DFT-r2SCAN gives the Ta$_2$VFe(110) surface in P4/mmm, #123 (slab thickness = 8.7 Å) a net moment of 0.5 μB per atom.
optB88-vdW gives BaSrTiMnSe6 in P3m1 a net moment of 0.3 μB per atom.
DFT-r2SCAN predicts that the NbRu$_2$Fe(110) surface in P4/mmm, #123 (slab thickness = 11.0 Å) has a net moment of 1.1 μB per atom.
r2SCAN+D3(BJ)-ATM predicts that Mg$_2$TiAu$_3$ in P4/mmm, #123 has a net moment of 0.2 μB per atom.
DFT-r2SCAN gives the (101) surface of FeCo2Al3 in P4/mmm (8.0 Å film) (remark: doubtful: the cells may be in different spin or electronic states, so their differences needn't come from the stated change) a net moment of 0.4 μB per atom.
DFT-HSE06 predicts that the WCo$_5$(10-10) surface in P-62m, #189 (slab thickness = 11.3 Å) (remark: doubtful: the cells may be in different spin or electronic states, so their differences needn't come from the stated change) has a net moment of 1.4 μB per atom.
DFT-HSE06 gives Fe4Co in Fmmm a net moment of 2.6 μB per atom.
DFT-PBEsol gives V$_{12}$Ga$_2$NiPd in Fm-3, #202 a net moment of 0.1 μB per atom.
DFT-r2SCAN gives MnFeCo$_3$PtNi$_2$ in P2/m, #10 a net moment of 1.7 μB per atom.
DFT-r2SCAN gives the GdAlO$_3$ perovskite(100) surface (slab thickness = 5.3 Å) a net moment of 1.4 μB per atom.
DFT-r2SCAN predicts that NbCo$_2$Ni in R-3m, #166 has a net moment of 0.2 μB per atom.
DFT-HSE06 gives the (010) surface of PbCuF4 in C2/m (8.6 Å film) a net moment of 0.2 μB per atom.
DFT-PBEsol gives the Ru$_2$CoCuAl$_2$(110) surface in P4/mmm, #123 (slab thickness = 6.1 Å) (remark: doubtful) a net moment of 0.2 μB per atom.
SOGGA predicts that the CoNi$_2$Zn(100) surface in I4/mmm, #139 (slab thickness = 5.3 Å) has a net moment of 0.7 μB per atom.
DFT-r2SCAN gives Ti$_4$Ir$_2$Co$_4$NiPtAl$_4$ in I-42m, #121 a net moment of 0.4 μB per atom.
optPBE-vdW predicts that the RuTlF$_6$(11-20) surface in R-3m, #166 (slab thickness = 7.7 Å) has a net moment of 0.4 μB per atom.
HISS predicts that AmI$_2$ in P2$_1$/c, #14 has a net moment of 2.3 μB per atom.
DFT-PBEsol predicts that the Na$_2$CrF$_4$(010) surface in P2$_1$/c, #14 (slab thickness = 4.7 Å) has a net moment of 0.6 μB per atom.
SOGGA gives a (110) film of VIr8 (about 11 Å thick ({100} on the underlying cubic axes), with Co for the outermost Ir) a net moment of 0.5 μB per atom.
DFT-PBEsol gives a (010) film of Ti$_2$Al (ca. 9 Å thick, outermost aluminum exchanged for gallium) a net moment of 0.1 μB per atom.
WC gives the Ti$_2$Pt$_3$Zn(100) surface in C2/m, #12 (slab thickness = 8.2 Å) a net moment of 0.1 μB per atom.
PBEsol+SOC predicts that the FePt$_2$(001) surface in I4$_1$/amd, #141 (slab thickness = 5.7 Å) has a net moment of 1.3 μB per atom.
HSE03 gives Cs2VF4 in I4/mmm (remark: not the ground state) a net moment of 0.4 μB per atom.
DFT-HSE06 predicts that the (100) surface of RaMnSbF in P4/nmm (4.5 Å film) (remark: not the ground state) has a net moment of 1.1 μB per atom.
BEEF-vdW predicts that the (10-10) surface of Ti3IrCo2 in P-3m1 (3.7 Å film) has a net moment of 0.0 μB per atom.
DFT-PBEsol gives Mn$_4$Co$_5$Ni in P4/mmm, #123 a net moment of 1.7 μB per atom.
GAM gives a (10-11) film of Fe$_4$Ni (approximately 8 Å thick, {733} in cubic notation) a net moment of 2.4 μB per atom.
DFT (LDA) gives Co$_6$Pd$_2$FeNi in Amm2, #38 a net moment of 1.3 μB per atom.
DFT-r2SCAN predicts that the SrCoSeO$_6$(11-20) surface in P312, #149 (slab thickness = 4.9 Å) has a net moment of 0.3 μB per atom.
Measurements on Fe3Al (Fm-3m) find a saturation moment per atom of 1.3 μB. PBEsol+SOC predicts that Fe$_3$Al in Immm, #71 has a net moment of 1.4 μB per atom.
DFT-HSE06 predicts that FeIr$_2$Ni in I-4m2, #119 has a net moment of 1.1 μB per atom.
DFT-HSE06 predicts that the Fe$_3$Co$_2$Ni$_3$(110) surface in P4mm, #99 (slab thickness = 5.2 Å) has a net moment of 2.0 μB per atom.